Computed values

According to r²SCAN+rVV10, orthorhombic Na2ZnS2 in Ibam has a calculated Kane energy at the minimum direct band gap of 5.72 eV.